DFT results

1. CsSc2OTe2 (P4/mmm): DFT-r2SCAN largest atomic magnetic moment 0.12 μ_B, magnetisation μ0M 0.00 T, abs(P(EF)) 0.00 %, energy gain of the FM state over the most stable alternative spin configuration -7 meV per magnetic atom
2. SrCu7W8O32 (C2): r2SCAN+U (remark: the magnetic order is undecided) largest atomic magnetic moment 0.76 μ_B, magnetisation μ0M 0.02 T, energy gain of the FM state over the most stable alternative spin configuration -4 meV per magnetic atom
3. LaYV2O6 (P21/m): DFT-r2SCAN largest atomic magnetic moment 1.45 μ_B, magnetisation μ0M 0.00 T, energy gain of the FM state over the most stable alternative spin configuration -24 meV per magnetic atom
4. Na2EuInSb2 (Pmc21, orthorhombic): r2SCAN+rVV10 largest atomic magnetic moment 6.89 μ_B, magnetisation μ0M 0.00 T, abs(P(EF)) 0.00 %, energy gain of the FM state over the most stable alternative spin configuration -8 meV per magnetic atom
5. Ca2CuO2I2 (P4/mcc, tetragonal): r2SCAN+U+rVV10 largest atomic magnetic moment 0.59 μ_B, magnetisation μ0M 0.00 T, energy gain of the FM state over the most stable alternative spin configuration -172 meV per magnetic atom
6. Li4Mn2TiSnO8 (P4122, tetragonal): r2SCAN+U largest atomic magnetic moment 4.14 μ_B, magnetisation μ0M 0.00 T, energy gain of the FM state over the most stable alternative spin configuration -37 meV per magnetic atom
7. Pb15RhS32 (I4, tetragonal): DFT-HSE06 largest atomic magnetic moment 0.23 μ_B, magnetisation μ0M 0.01 T
8. Co7Te3O20 (P2/m, monoclinic): r2SCAN+U largest atomic magnetic moment 0.30 μ_B, magnetisation μ0M 0.04 T, abs(P(EF)) 100 %, energy gain of the FM state over the most stable alternative spin configuration 304 meV per magnetic atom